[r²SCAN+rVV10] wurtzite cadmium sulfide, (101̄0) surface plane, 10.7 Å film: specific surface energy = 0.53 J m⁻²
[PBE] LiAg3Mg2C4O12 (P1) (remark: doubtful: it includes the strain energy of another functional's geometry): enthalpy of mixing ΔH_mix from the R3̄ end members Ag₂MgC₂O₆ and Li₂MgC₂O₆ = 12.10 meV/atom
[PBEsol] InGaSb₂ (P3m1), (112̄0) surface plane, 8.9 Å film: ionisation energy = 4.80 eV
[LDA] In₂GaAlAs₄ (Pmm2), Cd incorporated on the Ga sublattice, 1 in 4: lattice parameter along the a axis = 4.126 Å, b-axis lattice constant = 8.248 Å, c = 5.846 Å, change in average atomic volume = 0.913 %